DFT results

formula  case  functional  remark  XPS chemical shift ΔEb of the Ga 2p level relative to its mean in the defect-free film [eV]
InGaZnO4 (amorphous, low density, 5.24 g/cm³)  Ga atom (neighbours O at 1.84, 1.84 and 1.84 Å; H at 1.65 Å; nearest metal Zn at 2.87 Å; 1.65 Å from the defect) at an O vacancy holding one H (charge -1; as H on metal; the missing O was bonded to 1 In, 1 Ga and 1 Zn; nearest metals Ga at 1.8 Å, Zn at 2.1 Å, In at 2.3 Å, Zn at 2.9 Å and Zn at 3.2 Å)  HSE06 ΔSCF on r2SCAN geometries  not checked against measurements; a learned potential made the glass; it may ionize in a larger cell; metals trap two of the electrons, and in HSE06 such forms are almost never as stable as charge +1; without the cell's charged background, about 0.2 eV higher per unit of positive charge  0.12